First-principles data

crystal & space group & case & functional & density of states within about 0.2 eV of the Fermi energy [states/eV per atom] \\
\hline
ordered W$_{0.5}$Mo$_{0.5}$Si$_{2}$ (100) surface & C2/m, #12 & 11.7 Å thin film & RPBE & 0.384 \\
NiPdSi$_{2}$ (100) surface & Pmn2$_{1}$, #31 & 10.2 Å thin film & PBE & 0.368 \\
ordered Hf$_{0.5}$Ti$_{1.5}$N (010) surface & Amm2, #38 & 13.9 Å thin film & PBE & 0.678 \\
rock salt titanium(IV) carbide (001) surface & Fm-3m, #225 & 6.4 Å thin film & r2SCAN+rVV10 & 0.170 \\